Simulation summary

We ran r²SCAN on Mg2Sn3O8 (magnesium tin oxide) (P6_3mc) (at 600 K) and found that its phononic part of the thermal conductivity for heat flow along the crystallographic a axis is 6.7 W/m·K, its b-axis lattice thermal conductivity is 6.7 W/m·K and its lattice thermal conductivity along the c axis is 3.4 W/m·K.
We ran r²SCAN on strontium trisulfide (P-42_1m) (at 300 K) and found that its phononic part of the thermal conductivity for heat flow along the crystallographic a axis is 1.5 W/m·K, its b-axis lattice thermal conductivity is 1.5 W/m·K and its lattice thermal conductivity along the c axis is 1.4 W/m·K.
When TlPt2Se3 (thallium platinum selenide) (P-3m1) (at 300 K) is calculated with r²SCAN, the phononic part of the thermal conductivity for heat flow along the crystallographic a axis is 3.9 W/m·K, the b-axis lattice thermal conductivity is 3.9 W/m·K and the lattice thermal conductivity along the c axis is 0.40 W/m·K.
We ran r²SCAN on Ca2ZnAsP (Cmc2_1) (at 600 K) and found that its lattice thermal conductivity (kL) is 1.5 W/m·K, its lattice thermal conductivity without isotope scattering is 1.5 W/m·K, its lattice thermal conductivity of a polycrystal with 100 nm grains is 1.3 W/m·K, its phonon thermal diffusivity Dph is 0.84 mm²/s, its volumetric heat capacity at constant volume is 1.78 MJ/(m³ K) and its specific-heat-weighted anharmonic phonon linewidth in percent of frequency is 3.5.
We ran r²SCAN on B-type erbium monosilicate (at 600 K) and found that its lattice thermal conductivity (kL) is 2.1 W/m·K, its lattice thermal conductivity without isotope scattering is 2.1 W/m·K, its lattice thermal conductivity of a polycrystal with 100 nm grains is 1.7 W/m·K, its phonon thermal diffusivity Dph is 0.72 mm²/s, its volumetric heat capacity at constant volume is 2.88 MJ/(m³ K) and its specific-heat-weighted anharmonic phonon linewidth in percent of frequency is 3.9.
When LiGaSi (F-43m) (at 300 K) is calculated with r²SCAN, the lattice thermal conductivity (kL) is 11 W/m·K, the lattice thermal conductivity without isotope scattering is 12 W/m·K, the lattice thermal conductivity of a polycrystal with 100 nm grains is 6.4 W/m·K, the phonon thermal diffusivity Dph is 5.2 mm²/s, the volumetric heat capacity at constant volume is 2.19 MJ/(m³ K) and the specific-heat-weighted anharmonic phonon linewidth in percent of frequency is 1.4.
We ran r²SCAN on NdZnAsO (P4/nmm) (at 600 K) and found that its phononic part of the thermal conductivity for heat flow along the crystallographic a axis is 3.8 W/m·K, its b-axis lattice thermal conductivity is 3.8 W/m·K and its lattice thermal conductivity along the c axis is 1.4 W/m·K.
When CuIn4SnS8 (copper indium tin sulfide) (R3m) (at 300 K) is calculated with r²SCAN (remark: metallic, and in good metals electrons carry most of the heat; the lattice part leaves out scattering by electrons, so may be too high), the lattice thermal conductivity (kL) is 2.2 W/m·K, the lattice thermal conductivity without isotope scattering is 2.2 W/m·K, the lattice thermal conductivity of a polycrystal with 100 nm grains is 1.4 W/m·K, the phonon thermal diffusivity Dph is 1.3 mm²/s, the volumetric heat capacity at constant volume is 1.72 MJ/(m³ K) and the specific-heat-weighted anharmonic phonon linewidth in percent of frequency is 3.8.
When Ni3O4 (nickel oxide) (Cmmm) (at 300 K) is calculated with r2SCAN+U, the lattice thermal conductivity (kL) is 24 W/m·K, the lattice thermal conductivity without isotope scattering is 25 W/m·K, the lattice thermal conductivity of a polycrystal with 100 nm grains is 13 W/m·K, the phonon thermal diffusivity Dph is 7.8 mm²/s, the volumetric heat capacity at constant volume is 3.06 MJ/(m³ K) and the specific-heat-weighted anharmonic phonon linewidth in percent of frequency is 1.1.
When Li3Al(BO3)2 (P-1) (at 300 K) is calculated with r²SCAN, the phononic part of the thermal conductivity for heat flow along the crystallographic a axis is 6.8 W/m·K, the b-axis lattice thermal conductivity is 3.7 W/m·K and the lattice thermal conductivity along the c axis is 4.5 W/m·K.
When tribarium tungstate (R-3) (at 600 K) is calculated with r²SCAN, the lattice thermal conductivity (kL) is 1.6 W/m·K, the lattice thermal conductivity without isotope scattering is 1.6 W/m·K, the lattice thermal conductivity of a polycrystal with 100 nm grains is 1.3 W/m·K, the phonon thermal diffusivity Dph is 0.75 mm²/s, the volumetric heat capacity at constant volume is 2.13 MJ/(m³ K) and the specific-heat-weighted anharmonic phonon linewidth in percent of frequency is 6.8.
We ran r2SCAN+rVV10 on Cd2Br3F (C2/m) (at 300 K) and found that its phononic part of the thermal conductivity for heat flow along the crystallographic a axis is 0.70 W/m·K, its b-axis lattice thermal conductivity is 2.6 W/m·K and its lattice thermal conductivity along the c axis is 1.4 W/m·K.
We ran r²SCAN on Na6CoSe4 (sodium cobalt selenide) (P6_3mc) (at 300 K) and found that its lattice thermal conductivity (kL) is 1.1 W/m·K, its lattice thermal conductivity without isotope scattering is 1.1 W/m·K, its lattice thermal conductivity of a polycrystal with 100 nm grains is 0.87 W/m·K, its phonon thermal diffusivity Dph is 0.64 mm²/s, its volumetric heat capacity at constant volume is 1.65 MJ/(m³ K) and its specific-heat-weighted anharmonic phonon linewidth in percent of frequency is 3.6.
When Bi2OS2 (Cmc21) (at 300 K) is calculated with r²SCAN, the phononic part of the thermal conductivity for heat flow along the crystallographic a axis is 2.0 W/m·K, the b-axis lattice thermal conductivity is 0.89 W/m·K and the lattice thermal conductivity along the c axis is 0.93 W/m·K.
When lutetium molybdate (C2/c) (at 300 K) is calculated with r²SCAN, the lattice thermal conductivity (kL) is 1.5 W/m·K, the lattice thermal conductivity without isotope scattering is 1.5 W/m·K, the lattice thermal conductivity of a polycrystal with 100 nm grains is 1.3 W/m·K, the phonon thermal diffusivity Dph is 0.63 mm²/s, the volumetric heat capacity at constant volume is 2.38 MJ/(m³ K) and the specific-heat-weighted anharmonic phonon linewidth in percent of frequency is 3.7.
We ran r2SCAN+rVV10 on AgMg2InSe4 (I-42m) (at 300 K) and found that its phononic part of the thermal conductivity for heat flow along the crystallographic a axis is 2.1 W/m·K, its b-axis lattice thermal conductivity is 2.1 W/m·K and its lattice thermal conductivity along the c axis is 1.7 W/m·K.
We ran r²SCAN on Y4C7 (yttrium carbide) (P2_1/c) (at 600 K) and found that its phononic part of the thermal conductivity for heat flow along the crystallographic a axis is 3.7 W/m·K, its b-axis lattice thermal conductivity is 2.9 W/m·K and its lattice thermal conductivity along the c axis is 2.8 W/m·K.
When SrPtSbO6 (P312) (at 300 K) is calculated with r²SCAN (remark: metallic, and in good metals electrons carry most of the heat; the lattice part leaves out scattering by electrons, so may be too high), the lattice thermal conductivity (kL) is 5.5 W/m·K, the lattice thermal conductivity without isotope scattering is 5.5 W/m·K, the lattice thermal conductivity of a polycrystal with 100 nm grains is 3.8 W/m·K, the phonon thermal diffusivity Dph is 2.5 mm²/s, the volumetric heat capacity at constant volume is 2.21 MJ/(m³ K) and the specific-heat-weighted anharmonic phonon linewidth in percent of frequency is 1.4.
We ran r²SCAN on InGaN2 (indium gallium nitride) (I-42d) (at 300 K) and found that its lattice thermal conductivity (kL) is 63 W/m·K, its lattice thermal conductivity without isotope scattering is 66 W/m·K, its lattice thermal conductivity of a polycrystal with 100 nm grains is 22 W/m·K, its phonon thermal diffusivity Dph is 27 mm²/s, its volumetric heat capacity at constant volume is 2.31 MJ/(m³ K) and its specific-heat-weighted anharmonic phonon linewidth in percent of frequency is 0.26.
When Rb2Nb6VCl18 (rubidium niobium vanadium chloride) (R-3) (at 300 K) is calculated with r2SCAN+U, the lattice thermal conductivity (kL) is 1.2 W/m·K, the lattice thermal conductivity without isotope scattering is 1.2 W/m·K, the lattice thermal conductivity of a polycrystal with 100 nm grains is 0.89 W/m·K, the phonon thermal diffusivity Dph is 0.74 mm²/s, the volumetric heat capacity at constant volume is 1.64 MJ/(m³ K) and the specific-heat-weighted anharmonic phonon linewidth in percent of frequency is 1.8.
We ran r2SCAN+rVV10 on cesium tetrachloropalladate(II) (P4/mmm) (at 300 K) and found that its phononic part of the thermal conductivity for heat flow along the crystallographic a axis is 0.70 W/m·K, its b-axis lattice thermal conductivity is 0.70 W/m·K and its lattice thermal conductivity along the c axis is 0.93 W/m·K.
When FeAlO(PO4) (P21/c) (at 600 K) is calculated with r2SCAN+U, the lattice thermal conductivity (kL) is 3.2 W/m·K, the lattice thermal conductivity without isotope scattering is 3.2 W/m·K, the lattice thermal conductivity of a polycrystal with 100 nm grains is 2.5 W/m·K, the phonon thermal diffusivity Dph is 1.1 mm²/s, the volumetric heat capacity at constant volume is 2.80 MJ/(m³ K) and the specific-heat-weighted anharmonic phonon linewidth in percent of frequency is 3.7.
We ran r²SCAN on Ti4GeSi3 (P2_1/m) (at 600 K) (remark: metallic, and in good metals electrons carry most of the heat; by r2SCAN, their part is 29 W/(m K) at 300 K; the lattice part leaves out scattering by electrons, so may be too high) and found that its phononic part of the thermal conductivity for heat flow along the crystallographic a axis is 9.1 W/m·K, its b-axis lattice thermal conductivity is 9.4 W/m·K and its lattice thermal conductivity along the c axis is 7.0 W/m·K.
When neodymium metaborate (C2/c) (at 600 K) is calculated with r²SCAN, the lattice thermal conductivity (kL) is 3.6 W/m·K, the lattice thermal conductivity without isotope scattering is 3.6 W/m·K, the lattice thermal conductivity of a polycrystal with 100 nm grains is 3.2 W/m·K, the phonon thermal diffusivity Dph is 1.1 mm²/s, the volumetric heat capacity at constant volume is 3.31 MJ/(m³ K) and the specific-heat-weighted anharmonic phonon linewidth in percent of frequency is 3.4.